compound	symmetry	case	method	volume [Å³/atom]
ordered MgS0.25Se0.5Te0.25	Pmm2	-	HISS	26.9
gamma′-Ni3Al	Pm-3m	-	PET-OMat-S (machine-learned potential)	11.2
La6Al2O	Fm-3m	-	PBEsol	27.2
Zn3Ga3SbAs2S3	Cm	-	r2SCAN	22.3
ordered PbSi1.5Ge2.5	R3m	-	PBEsol	25.0
Pb2SnSTe2	P3m1	+0.8% biaxial strain in the (0001) plane	PET-OMat-S (machine-learned potential)	31.9
Ba4Te3S	Pm-3m	-	PET-MAD-S 1.6+D3(BJ) (machine-learned potential)	40.4
Ba3WO6	C2/m	-	PBEsol	16.6